DFT results

Crystal, Space group, Case, Theory, Remark, Result
CaIr2O6, "Pnma, no. 62", "(010)-oriented surface, a half layer of CaO2 termination above O", r²SCAN, -, surface energy per unit area 1.19 J/m²
MgGa2SnAs4, I-42m, "(101) surface, ending in half a plane of Mg over As, from the bulk band edges", HSE06, -, ionization energy 4.97 eV
rutile GeO2, "P42/mnm, no. 136", arsenic-arsenic pair (As_Ge–As_Ge), HSE06, -, metastable double donor level (1+/2+) above Ev 3.37 eV; metastable double donor level (1+/2+) below Ec 0.37 eV; metastable donor level (0/1+) above Ev 2.87 eV; metastable donor level (0/1+) below Ec 0.87 eV
MgTiIrAl, "F-43m, no. 216", "aluminum-site boron, in the growth that favours it most", r2SCAN with HSE06 band edges, -, ΔHf (EF = E_VBM + Eg/2) 3.14 eV
Na2PdO2, "Immm, no. 71", "antisite sodium on the palladium sublattice, in the growth that favours it most", r2SCAN with HSE06 band edges, -, formation energy in the 0 charge state with the Fermi level at the valence band maximum 0.45 eV; formation energy in the -1 charge state with the Fermi level at the valence band maximum 1.60 eV
Cu3PSe4, "I-42m, no. 121", "(110)-oriented surface, Se termination above 2 Cu, from the bulk band edges", HSE06, -, electron affinity 5.10 eV
CaGeSiO5, "C2/c, no. 15", "germanium-site iron, in the growth that favours it most", r2SCAN with HSE06 band edges, further charges may be stable, formation energy in the +1 charge state with the Fermi level at the valence band maximum -0.35 eV; formation energy in the 0 charge state with the Fermi level at the valence band maximum 0.84 eV; formation energy in the -1 charge state with the Fermi level at the valence band maximum 3.32 eV; formation energy in the -2 charge state with the Fermi level at the valence band maximum 8.23 eV
AgScP2S6, "P-31c, no. 163", "hydrogen in an interstitial position, in the growth that favours it most", r2SCAN+rVV10 with HSE06 band edges, -, formation energy in the +1 charge state with the Fermi level at the valence band maximum 0.07 eV; formation energy in the -1 charge state with the Fermi level at the valence band maximum 3.24 eV